DFT results

Task: estimate the r2SCAN+U result for columbite-type NiV2O6 [Pbcn].
Answer: formation energy from the elements -2.10 eV atom⁻¹